DD-r2SCAN predicts that the (As_Ge + Si_Ge) complex in rutile germanium dioxide in P42/mnm, tetragonal (minimum-energy configuration at every charge state) (remark: not checked against measurements) has a lowest principal value of the force dipole tensor at defect charge q = -1, Fermi level at the top of the valence band (positive when it dilates the crystal) of 3.4 eV, a P2 (principal elastic dipole components ordered P1 ≤ P2 ≤ P3, positive = expansive), q = -1, EF = E_VBM of 14.6 eV and a maximum principal elastic dipole, charge -1, EF − E_VBM = 0 (positive for expansion) of 15.0 eV. r²SCAN predicts that the (Mo_In + O_i) complex in cubic indium oxide (minimum-energy configuration at every charge state) (remark: not checked against measurements) has a lowest principal value of the force dipole tensor at defect charge q = +3, Fermi level at the top of the valence band (positive when it dilates the crystal) of 4.3 eV, a P2 (principal elastic dipole components ordered P1 ≤ P2 ≤ P3, positive = expansive), q = +3, EF = E_VBM of 7.3 eV and a maximum principal elastic dipole, charge +3, EF − E_VBM = 0 (positive for expansion) of 11.0 eV. PBEsol gives Pd_i in zincite (zinc oxide) (minimum-energy geometry along the jump path) (remark: a rival form or path lies close; not checked against measurements) a lowest principal value of the force dipole tensor at defect charge q = 0 (positive when it dilates the crystal) of 13.5 eV, an intermediate eigenvalue of the elastic dipole tensor in charge state 0 (positive for lattice expansion) of 17.1 eV and a largest principal value of the elastic dipole tensor in charge state 0 (positive for lattice expansion) of 19.0 eV. DD-r2SCAN predicts that the (Si_Hf + V_Hf) complex in hafnon (hafnium silicate) (minimum-energy configuration at every charge state) (remark: the supercell may bias an open shell's anisotropy; not checked against measurements) has a lowest principal value of the force dipole tensor at defect charge q = 0 (positive when it dilates the crystal) of -3.6 eV, an intermediate eigenvalue of the elastic dipole tensor in charge state 0 (positive for lattice expansion) of 8.2 eV and a largest principal value of the elastic dipole tensor in charge state 0 (positive for lattice expansion) of 21.2 eV. HSE06 gives the (Al_Si + Al_Si) complex in quartz (silica) in P3221, trigonal (minimum-energy configuration at every charge state) (remark: the supercell may bias an open shell's anisotropy; not checked against measurements) a lowest principal value of the force dipole tensor at defect charge q = +1, Fermi level at the top of the valence band (positive when it dilates the crystal) of -8.1 eV, a P2 (principal elastic dipole components ordered P1 ≤ P2 ≤ P3, positive = expansive), q = +1, EF = E_VBM of 7.1 eV and a maximum principal elastic dipole, charge +1, EF − E_VBM = 0 (positive for expansion) of 13.4 eV. HSE06 gives interstitial Ge in zinc-blende GaAs in F-43m (in the lowest form on its migration path) (remark: the same calculation in r2SCAN missed its lab check) a lowest principal value of the force dipole tensor at defect charge q = 0 (positive when it dilates the crystal) of 7.5 eV, an intermediate eigenvalue of the elastic dipole tensor in charge state 0 (positive for lattice expansion) of 10.3 eV and a largest principal value of the elastic dipole tensor in charge state 0 (positive for lattice expansion) of 21.2 eV. DD-r2SCAN predicts that the (C_N + Mg_Al) complex in wurtzite aluminum nitride (minimum-energy configuration at every charge state) (remark: the spin is unsure; not checked against measurements) has a lowest principal value of the force dipole tensor at defect charge q = 0 (positive when it dilates the crystal) of 7.7 eV, an intermediate eigenvalue of the elastic dipole tensor in charge state 0 (positive for lattice expansion) of 10.9 eV and a largest principal value of the elastic dipole tensor in charge state 0 (positive for lattice expansion) of 18.1 eV. HSE06 predicts that a vanadium substitutional on silicon in 4H-silicon carbide (minimum-energy configuration at every charge state) (remark: not checked against measurements) has a lowest principal value of the force dipole tensor at defect charge q = -1, Fermi level at the top of the valence band (positive when it dilates the crystal) of 8.8 eV, a P2 (principal elastic dipole components ordered P1 ≤ P2 ≤ P3, positive = expansive), q = -1, EF = E_VBM of 8.8 eV and a maximum principal elastic dipole, charge -1, EF − E_VBM = 0 (positive for expansion) of 9.6 eV.